Mo(NH<sub>3</sub>)(CO) bound to the (001) face of β-Mo<sub>2</sub>N terminated by both molybdenum and nitrogen was studied in rev-vdW-DF2, where its Mo-N bond length within the adsorbate equals 2.25 Å and its longest N-H bond length within the adsorbate equals 1.03 Å.